Na3BaYO4 (Cm), element: Na, temperature: 600, vacancies: 2 / PET-MAD corrected by r2SCAN, by classical dynamics (remark: perhaps an upper limit) / log10 of the Na tracer diffusion coefficient (or its upper bound) at 600 K with 2% Na vacancies, from MD with a DFT-corrected potential -6.58 cm²/s
CaBi2 (Cmcm), (111) surface / DFT (PBE) / specific surface energy 0.47 J m⁻²
SnO with Na impurities at 10^19.6 cm⁻³, grown at 700 °C under conditions corresponding to 1 on a scale from anion-poor (0) to anion-rich (1) / HSE (33% exact exchange) defect energies in mass action / log₁₀ of the valence-band hole concentration in cm⁻³ 19.47 / log10 of the number of compensating elementary charges per cm³ 15.78 / dopant supersaturation -0.0383 eV
RaPd2P2 (I4/mmm) / DFT (r2SCAN) / E_f -0.81 eV/atom
ThNi(001) slab (#62), no spin / DFT (PBE) / work function φ 3.16 eV
TiN: the TiN(001) surface with 1 Cl and 2 H added, and 1 N removed, structure 73d6cc / DFT (r2SCAN) / relative energy (starting structure = 0) -3.52 eV
NpRh2Si2 (#139) / DFT (r2SCAN) / volume per atom 16.6 Å3/atom
SrLu2O4 (#62) / DFT (r2SCAN) / volume per atom 13.9 Å3/atom
Cs2PdBr4(301) slab (#139) / r2SCAN+rVV10 / specific surface energy 0.19 J m⁻²
Hf2N(0001) slab (#164) / DFT (r2SCAN) / work function φ 4.72 eV
CsCu4Se3(001) slab (#123) / DFT (PBE) / work function φ 1.53 eV
RbGaH2 (Pnma) / hybrid DFT (HSE06) / theoretical Eg 2.10 eV
Si with 8×10¹⁵ cm⁻³ Ga at +0.35% strain / VASP (PBEsol) (remark: the next with an even envelope) / spacing to the next energy level 23.5 meV
Rb2SiS3 (#12), P on the S site (PS) / r2SCAN+rVV10, against HSE06's band edges / donor CTL below the CB minimum 2.84 eV / acceptor ionization energy of the dopant 1.80 eV / ionisation energy of the defect's deepest level with respect to the closer band edge 1.80 eV
Si: silicon with 2 B and 1 N added, and 2 Si removed, in charge state −1, structure 6d9e40 / our DFT code (PBEsol) / relative energy (starting structure = 0) -0.36 eV
CdTh(AsO4)2 (#119) / r2SCAN+rVV10 / m*_DOS,e 0.41 m_e / electron effective mass in the lightest direction 0.37 m_e / largest principal value of the conduction-band effective mass tensor 0.44 m_e / energy of the next band above the CBM at the same k-point, relative to the CBM 2.21 eV / hole DOS mass 10.23 m_e / hole effective mass in the lightest direction 3.08 m_e